First-principles data

- Ni4PtFeMn2 [Pmm2]: PBE density of states within about 0.2 eV of the Fermi level 1.034 states/eV per atom, spin polarisation near the Fermi level 14.51 %, largest spin moment on one atom 3.476 μB
- PbIrTh [P-62m]: AM05 density of states within about 0.2 eV of the Fermi level 0.283 states/eV per atom
- β-Zr [Im-3m]: AM05 density of states within about 0.2 eV of the Fermi level 1.768 states/eV per atom, mean Fermi velocity 3.856 10⁵ m/s
- CrMo2VN4 [P-6m2]: PBEsol density of states within about 0.2 eV of the Fermi level 0.464 states/eV per atom
- NiMoSi4 [R-3m], external pressure of 2.5 GPa: PBEsol (remark: doubtful) density of states within about 0.2 eV of the Fermi level 0.249 states/eV per atom
- IrTiSe4 [P2/m]: LDA density of states within about 0.2 eV of the Fermi level 0.544 states/eV per atom
- Zn2Ti [Fd-3m]: r2SCAN density of states within about 0.2 eV of the Fermi level 0.425 states/eV per atom, spin polarisation near the Fermi level 20.21 %, shear modulus (Hill average) 79.10 GPa, Young's modulus (Hill average) 194.2 GPa, elastic constant C11 219.9 GPa, elastic constant C12 68.26 GPa
- Au2InAl3 [Fmm2]: PBE density of states within about 0.2 eV of the Fermi level 0.353 states/eV per atom
- PtCoFe2B4 [Pm]: PBEsol density of states within about 0.2 eV of the Fermi level 0.519 states/eV per atom, spin polarisation near the Fermi level -50.29 %, largest spin moment on one atom 1.067 μB
- SnNbPb2O6 [P4/mmm]: r2SCAN density of states within about 0.2 eV of the Fermi level 0.313 states/eV per atom
- L10 ZnPd, uniaxial [001] strain of -0.8%: rVV10 density of states within about 0.2 eV of the Fermi level 0.228 states/eV per atom, mean Fermi velocity 10.85 10⁵ m/s, energy relative to the unstrained cell 0.178 meV/atom, uniaxial stress, positive in tension -0.515 GPa
- Co6NbTa [P-6m2]: PBE density of states within about 0.2 eV of the Fermi level 0.913 states/eV per atom